According to PET-OMat-S (machine-learned potential), Pb substituting for Ga (12-fold site) in LaCu4Ga6 in P-6m2 (1 in 18) has a substitution energy of 1.2 eV.
According to r2SCAN+SOC, Bi(Si) in Mg2Pd3Si in R-3m (1 out of 4) (remark: doubtful: it includes the strain energy of another functional's geometry) has a substitution energy of 1.8 eV.
At the HSE06 level, As substituting for Si (site 6 of 11) in SnSi11 in Pm (1 in 22) (remark: doubtful: it includes the strain energy of another functional's geometry) shows a substitution energy of 0.5 eV.
At the HSE06 level, O(Br) in vacancy-ordered double perovskite Cs2TeBr6 (1 out of 24) (remark: doubtful: it includes the strain energy of another functional's geometry) shows a substitution energy of 1.1 eV.
At the r2SCAN+D3(BJ)-ATM level, Ga(Si) in γ-Y2Si2O7 in P21/c (1 out of 8) shows a substitution energy of 6.2 eV.
At the r2SCAN+D3(BJ) level, vanadium on the Ge site in Ag2In2GeSe6 in Cc (1 out of 4) (remark: doubtful: it includes the strain energy of another functional's geometry) shows a substitution energy of -0.7 eV.
At the PET-OMat-S (machine-learned potential) level, Al(Mg) (site 1 of 3) in Mg3Ga2SnO8 in Cm (1 out of 6) shows a substitution energy of -0.5 eV.
According to PET-OMat-S (machine-learned potential), Hf(Ti) in ZrTiMoIr in F-43m (1 out of 8) has a substitution energy of 0.0 eV.